r2SCAN gives a defect pair of La substituting for Hf and H in an interstitial position (La_{Hf}–H_{i}) in monoclinic hafnia (P2_1/c) (overall spin moment 0 μB when the defect charge is 0, 1 μB when it is -1) (remark: one charge is never the lowest (negative U); one charge would lose its carrier to a band; the host also self-traps holes; such values missed their lab check) a photoluminescence linewidth at 0 K for recombination of a valence-band hole with the defect in charge state -1 of 0.51 eV.

DD-r²SCAN predicts that Mg substituting for Ga (MgGa) in β-gallium(III) oxide (C2/m) (Ga sublattice position coordinated by 6 O atoms, mean separation 2.00 Å, total spin magnetization 1 μB (charge state 0), 0 μB (charge state -1)) (remark: this level is far from its measurements; such values missed their lab check) has a spectral width of the emission at T = 0 K (e⁻ capture, initial q = 0) of 0.60 eV.

HISS gives Ir on In's site in zinc-blende InP (F-43m) (net spin 2 μB at charge 0 and 3 μB at charge -1) (remark: the spin is unsure; such values missed their lab check) a spectral width of the emission at T = 0 K (e⁻ capture, initial q = 0) of 0.15 eV and a photoluminescence linewidth at 0 K for recombination of a valence-band hole with the defect in charge state -1 of 0.15 eV.

DD-r²SCAN predicts that a defect pair of P substituting for Si and H in an interstitial position (P_{Si}–H_{i}) in beta-silicon nitride (P6_3/m) (overall spin moment 0 μB when the defect charge is 0, 1 μB when it is -1) (remark: it has rearranged away from the named sites; one charge is never the lowest (negative U); such values missed their lab check) has a photoluminescence linewidth at 0 K for recombination of a valence-band hole with the defect in charge state -1 of 0.63 eV.

r2SCAN predicts that Cu substituting for Hf (CuHf) in HZO (Pc) (overall spin moment 1 μB when the defect charge is -2, 0 μB when it is -3) (remark: one vibration describes it poorly; the host also self-traps holes; such values missed their lab check) has a photoluminescence linewidth at 0 K for recombination of a valence-band hole with the defect in charge state -3 of 0.45 eV.

DD-r²SCAN gives B substituting for C (BC) in 4H-silicon carbide (k configuration on the C sublattice, M(q = 0) = 1 μ_B, M(q = -1) = 0 μ_B) (remark: such values missed their lab check) a spectral width of the emission at T = 0 K (e⁻ capture, initial q = 0) of 0.45 eV.

DD-r²SCAN predicts that Ru in an interstitial position (Ru_{i}) in α-aluminum oxide (R-3c) (overall spin moment 1 μB when the defect charge is -1, 0 μB when it is -2) (remark: one charge is never the lowest (negative U); such values missed their lab check) has a photoluminescence linewidth at 0 K for recombination of a valence-band hole with the defect in charge state -2 of 0.63 eV.

DD-r²SCAN predicts that Ni on C's site in C (Fd-3m) (net spin 2 μB at charge 0 and 3 μB at charge -1) (remark: the spin is unsure; such values missed their lab check) has a spectral width of the emission at T = 0 K (e⁻ capture, initial q = 0) of 0.24 eV and a photoluminescence linewidth at 0 K for recombination of a valence-band hole with the defect in charge state -1 of 0.23 eV.